Computed values

| formula | space group | system | functional | remark | result |
|---|---|---|---|---|---|
| HfNi2Sb | P63/mmc | (10-10) facet, 3.7 Å thick | DFT-PBE | - | work function 3.76 eV |
| ZrAlB4 | Pmmm | vanadium-for-Zr substitution, 1-in-4 substitution, +1% biaxial epitaxial strain on (001), i.e. {10-10} referred to the hexagonal parent cell | DFT-PBE | - | density of states within about 0.4 eV of the Fermi level 0.208 states/eV per atom; spin polarisation near the Fermi level 0.79 %; net spin moment of the cell 0.224 μB; largest spin moment on one atom 0.218 μB |
| Al5P4As | R3m | (11-20) facet, 5.9 Å thick | DFT-PBE | - | surface energy 0.90 J/m2 |
| RuNiAl3 | I4mm | (110) facet, 6.5 Å thick | DFT-PBE | - | mean distance to the nearest neighbour 2.502 Å; distance between the film's outermost nuclei 4.652 Å; shortest distance between two atoms 2.388 Å |
| příbramite (CuSbSe2) | Pnma | - | DFT-HSE06 | - | theoretical smallest direct gap 1.315 eV |
| CdYO2Br | P21/m | - | DFT-PBEsol | - | density 4.988 g/cm³; mean distance to the nearest neighbour 2.286 Å; lattice constant a 6.392 Å; lattice constant b 4.129 Å; lattice constant c 7.902 Å; β of the conventional cell 90.75 ° |
| tin monocarbide | P63mc | N-for-C substitution (site 2 of 3), substitution level 1/24 | DFT-PBEsol | doubtful: the moment doesn't fit the electron count, so bands are partly filled on this k-mesh | net spin moment of the cell 0.556 μB; largest spin moment on one atom 0.066 μB |
| Y2ScGaAlN5 | Cm | - | DFT-PBEsol | - | formation energy -1.31 eV/atom |
| Ga2NAs | R3m | (11-20) facet, 3.6 Å thick | DFT (LDA) | doubtful: it includes the strain energy of another functional's geometry | surface energy 0.36 J/m2 |
| PdPb2 | I4/mcm | (101) facet, 6.7 Å thick | DFT-PBEsol | - | surface energy 0.68 J/m2 |
| In6SbP3As2 | P3m1 | - | DFT (LDA) | doubtful: the cell and its end members may not have kept one structure | energy of mixing from In3P2As and In3Sb2As in the P3m1 structure 17.45 meV/atom |
| lithium aluminum disulfide | P3m1 | neutral Li self-interstitial, 36-atom supercell, elemental reference states | DFT-PBEsol | doubtful | formation energy -0.24 eV |
| ScInAl2O6 | R3 | W substituting for Sc, 1 in 4 | vdW-DF-C09 | - | net spin moment of the cell 2.926 μB; largest spin moment on one atom 2.152 μB |
| molybdenum hemicarbide | Pbcn | - | DFT-PBE | - | density of states within about 0.4 eV of the Fermi level 0.558 states/eV per atom |
| WMoIn2As2 | C2/m | (100) facet, 4.7 Å thick | DFT-PBEsol | - | work function 4.18 eV |
| SnSi4GeC4 | Cm | - | DFT-r2SCAN | - | density of states within about 0.4 eV of the Fermi level 0.091 states/eV per atom |
| Na2LiSbO4 | P-6m2 | (11-20) facet, 9.0 Å thick | DFT-PBE | doubtful: it includes the strain energy of another functional's geometry | surface energy 0.30 J/m2 |
| CdMg2ZnS3Se | Cm | - | DFT-HSE06 | doubtful: it includes the strain energy of another functional's geometry | energy of mixing from CdZn3S3Se and CdMg3S3Se in the R3m structure 4.320 meV/atom |
| Ge2N2O | Cmc21 | - | SevenNet-0 (machine-learned potential) | - | bulk modulus 71 GPa |
| Ge2PBr | - | I-for-Br substitution in a sheet, substitution level 1/8 | DFT-PBE | doubtful | electron affinity 4.27 eV |
| Zn2GaAl3O8 | R-3m | neutral Zn vacancy, 28-atom cell | revPBE+D3(BJ) | - | net spin moment of the cell 2 μB; largest spin moment on one atom 0.444 μB |
| Zr3Ti5N4 | Amm2 | neutral Ti-on-Zr antisite defect (site 2 of 3), 24-atom supercell, elemental reference states | DFT-PBE | doubtful: it includes the strain energy of another functional's geometry | formation energy -0.30 eV |
| CaTlScN2 | R3m | (11-20) surface, 6.8 Å film | DFT-PBE | - | ionization energy 3.68 eV |
| TiSnSe4 | P2/m | nanosheet, 2-layer slab | PBE+D3(BJ) | - | mean distance to the nearest neighbour 2.592 Å; height between the outermost atoms 9.191 Å; mean spacing of the layers 6.005 Å |